Calculated properties

## gas-phase proton-transfer reaction GeH₂F₂ + HF → GeHF₃ + H₂
CCSD(T)//ωB97X-D3(BJ) results
molar reaction enthalpy ΔrH at T = 298 K: -57.8 kJ mol⁻¹

## the gas-phase protolysis TiHCpCl2 + H2 → TiH2CpCl + HCl
r²SCAN-D4//ωB97X-D3(BJ) results
remark: the same calculation in ωB97M-V missed its lab check on transition metals' reaction enthalpies
molar reaction enthalpy ΔrH at T = 298 K: 194.0 kJ mol⁻¹

## gas-phase proton-transfer reaction WH₂(O)F₂ + H₂ → WH₃(O)F + HF
CCSD(T)//ωB97X-D3(BJ) results
remark: the same calculation in ωB97M-V missed its lab check on transition metals' reaction enthalpies
molar reaction enthalpy ΔrH at T = 298 K: 72.5 kJ mol⁻¹

## the gas-phase ligand exchange TaH3F2 + AlH3 → TaH4F + AlH2F
PBE0-D3(BJ)//ωB97X-D3(BJ) results
remark: not checked against measurements
molar reaction enthalpy ΔrH at T = 298 K: 48.2 kJ mol⁻¹

## homogeneous gas reaction in which RuH(O)F₃ and BH₃ swap ligands to yield RuH₂(O)F₂ and BH₂F
CCSD(T)//ωB97X-D3(BJ) results
remark: not checked against measurements; a species has a lower, rearranged form
molar reaction enthalpy ΔrH at T = 298 K: -190.0 kJ mol⁻¹

## Al(C₂H₄)(C₂H₅)₂ + HCl abstraction channel of the gas-phase Cl + Al(C₂H₅)₃ reaction
ωB97M-V//ωB97X-D3(BJ) results
molar reaction enthalpy ΔrH at T = 298 K: -71.5 kJ mol⁻¹
Gibbs free energy of reaction at 100 °C and 1 bar: -78.3 kJ mol⁻¹
Gibbs free energy of reaction at 200 °C and 1 bar: -81.0 kJ mol⁻¹
Gibbs free energy of reaction at 300 °C and 1 bar: -84.0 kJ mol⁻¹
Gibbs free energy of reaction at 400 °C and 1 bar: -87.0 kJ mol⁻¹

## SnCl₂(g) + CH₃CH(CH₃)OH(g) → Sn(CH₃CH(CH₃)O)Cl(g) + HCl(g)
r²SCAN-D4//ωB97X-D3(BJ) results
molar reaction enthalpy ΔrH at T = 298 K: 46.7 kJ mol⁻¹

## the gas-phase ligand exchange CrO2Cl2 + Al(N(CH3)2)3 → CrO2(N(CH3)2)Cl + Al(N(CH3)2)2Cl
PW6B95-D3(BJ)//ωB97X-D3(BJ) results
remark: not checked against measurements
molar reaction enthalpy ΔrH at T = 298 K: -107.2 kJ mol⁻¹

## gas-phase reaction between Co(acac)2 and SiH₂I₂ that forms Co(acac)I and SiH₂IOC(CH₃)(CHC(CH₃)(O)), acac: acetylacetonate
PW6B95-D3(BJ)//ωB97X-D3(BJ) results
remark: not checked against measurements
molar reaction enthalpy ΔrH at T = 298 K: 18.6 kJ mol⁻¹

## the gas-phase protolysis Ti(CH3)Cl3 + (CH3)2NNH2 → Ti(CH3N(CH3)NH)Cl3 + CH4
CCSD(T)//ωB97X-D3(BJ) results
remark: the same calculation in ωB97M-V missed its lab check on transition metals' reaction enthalpies
molar reaction enthalpy ΔrH at T = 298 K: -174.6 kJ mol⁻¹

## the gas-phase protolysis Mo(N(CH3)2)4 + (CH3)2NNH2 → Mo(CH3N(CH3)NH)(N(CH3)2)3 + HN(CH3)2
ωB97M-V//ωB97X-D3(BJ) results
remark: this method missed its lab check on transition metals' reaction enthalpies
molar reaction enthalpy ΔrH at T = 298 K: -7.7 kJ mol⁻¹
Gibbs free energy of reaction at 100 °C and 1 bar: -4.0 kJ mol⁻¹
Gibbs free energy of reaction at 200 °C and 1 bar: -3.5 kJ mol⁻¹
Gibbs free energy of reaction at 300 °C and 1 bar: -3.0 kJ mol⁻¹
Gibbs free energy of reaction at 400 °C and 1 bar: -2.6 kJ mol⁻¹

## gas-phase reaction CoCp2 + Si(OCH3)(OSiH3)3 → Co(CH3O)Cp + Si(OSiH3)3(cyclo[CHCHCHCHCH]), second reactant: a molecular model of a methoxy group; surface modeled: silica
PW6B95-D3(BJ)//ωB97X-D3(BJ) results
remark: not checked against measurements
molar reaction enthalpy ΔrH at T = 298 K: 182.4 kJ mol⁻¹